Computed values

Mo1 O2 V1 (Pc) by r²SCAN+U => density 5.89 g cm⁻³, decomposition energy ΔE_d (compound minus competing phases) 243 meV per atom
Mo2 N6 Pr3 (Immm), no spin by r2SCAN => density 7.40 g cm⁻³, DOS(E_F) 0.291 per eV per atom
Al1 Cu4 Sc1 (Cmmm) by r2SCAN => density 6.38 g cm⁻³, decomposition energy ΔE_d (compound minus competing phases) 29 meV per atom, cohesive energy E_c 4.15 eV atom⁻¹, DOS(E_F) 0.50 per eV per atom
Pb15 Se16 Yb1 (Im-3m), no spin by r²SCAN+rVV10 => density 8.21 g cm⁻³, cohesive energy E_c 3.64 eV atom⁻¹, DOS(E_F) 0.154 per eV per atom